| formula | symmetry | method | theoretical smallest direct gap [eV] |
|---|---|---|---|
| SnSSe | P2/m | B3LYP | 2.138 |
| LaLiOS | P4/nmm | DFT-HSE06 | 4.176 |